Calculated properties

Experiment gives BaI2 (PbCl2 type, Pnma) a formation enthalpy of -605 kJ/mol. DFT-r2SCAN predicts that cubic BaI2 (space group Fd-3m, #227) has an enthalpy of formation of -2.0 eV atom⁻¹. r2SCAN+rVV10 predicts that cubic Cs3F (space group Pm-3m, #221) has an enthalpy of formation of -1.4 eV atom⁻¹. r2SCAN+rVV10 gives Pd2As (space group P-62m) (no spin) an enthalpy of formation of -0.4 eV atom⁻¹. DFT-r2SCAN gives VGa (space group P4/mmm) an enthalpy of formation of -0.3 eV atom⁻¹. DFT-r2SCAN gives tetragonal LaB4C2 (space group I4/mmm, #139) an enthalpy of formation of -0.2 eV atom⁻¹. DFT-r2SCAN predicts that cubic BaLaCuMnO6 (space group F-43m, #216) has an enthalpy of formation of -2.3 eV atom⁻¹. DFT-PBE gives Ta4MoOs3 (space group Im-3m) an enthalpy of formation of -0.3 eV atom⁻¹. As measured, Li2WO4 (R-3) has a formation enthalpy of -1604 kJ/mol (trigonal). DFT-HSE06 predicts that Li2WO4 (space group R-3) has an enthalpy of formation of -2.3 eV atom⁻¹. DFT-r2SCAN predicts that rhombohedral Li2MgGe (space group R-3m, #166) has an enthalpy of formation of -0.3 eV atom⁻¹. DFT-PBE gives monoclinic Lu3O3(BO3) (space group C2/m, #12) an enthalpy of formation of -3.2 eV atom⁻¹. r2SCAN+rVV10 predicts that Ba2TaRhSe6 (space group P-3m1) has an enthalpy of formation of -1.4 eV atom⁻¹. r2SCAN+U gives monoclinic LiNi2FeO4 (space group P2/m, #10) an enthalpy of formation of -1.6 eV atom⁻¹. r2SCAN+rVV10 predicts that triclinic Rb2AgAsS4 (space group P-1, #2) has an enthalpy of formation of -0.8 eV atom⁻¹. r2SCAN+rVV10 gives monoclinic Li3AlS3 (space group P21, #4) an enthalpy of formation of -1.4 eV atom⁻¹. r2SCAN+rVV10 gives OsC2O2I3 (space group Cm) an enthalpy of formation of -0.5 eV atom⁻¹. r2SCAN+U gives Co2AsO3Cl (space group Ama2) an enthalpy of formation of -1.3 eV atom⁻¹. DFT-r2SCAN predicts that triclinic Hf2SiO6 (space group P-1, #2) has an enthalpy of formation of -3.5 eV atom⁻¹. DFT-r2SCAN gives orthorhombic PdIn3 (space group Cmcm, #63) an enthalpy of formation of -0.3 eV atom⁻¹. DFT-r2SCAN predicts that orthorhombic PdInSn2 (space group Cmce, #64) has an enthalpy of formation of -0.3 eV atom⁻¹. r2SCAN+rVV10 predicts that tetragonal LaMoSbO6 (space group P-421m, #113) has an enthalpy of formation of -2.5 eV atom⁻¹. DFT-r2SCAN gives tetragonal CaCeF6 (space group P42/m, #84) an enthalpy of formation of -4.1 eV atom⁻¹. DFT-r2SCAN predicts that hexagonal GdCuSi (space group P-6m2, #187) has an enthalpy of formation of -0.7 eV atom⁻¹. r2SCAN+rVV10 gives monoclinic ordered EuI1.5Br0.5 (space group P21/m, #11) an enthalpy of formation of -2.0 eV atom⁻¹. When PbO2 (rutile, P42/mnm) is measured, the formation enthalpy is -277 kJ/mol, or -0.957 eV/atom (298 K). DFT-r2SCAN predicts that trigonal PbO2 (space group P-3m1, #164) (spin polarization neglected) has an enthalpy of formation of -0.8 eV atom⁻¹. r2SCAN+D3 predicts that trigonal Bi3Te3BrCl2 (space group P31m, #157) has an enthalpy of formation of -0.7 eV atom⁻¹. DFT-r2SCAN gives monoclinic CaSnGeO5 (space group C2/c, #15) an enthalpy of formation of -2.3 eV atom⁻¹. DFT-r2SCAN gives orthorhombic K2MgPdF6 (space group Pmma, #51) an enthalpy of formation of -2.8 eV atom⁻¹. DFT-PBE gives hexagonal SmZn5 (space group P6/mmm, #191) an enthalpy of formation of -0.3 eV atom⁻¹. DFT-PBE gives orthorhombic CeCo2B6 (space group Immm, #71) an enthalpy of formation of -0.5 eV atom⁻¹. r2SCAN+U predicts that orthorhombic Lu3NiO6 (space group Cmc21, #36) has an enthalpy of formation of -3.1 eV atom⁻¹. DFT-HSE06 gives tetragonal RbNaH2S2 (space group I4/m, #87) an enthalpy of formation of -0.8 eV atom⁻¹. DFT-r2SCAN gives LiPd2F5 (space group I41/amd) an enthalpy of formation of -1.8 eV atom⁻¹.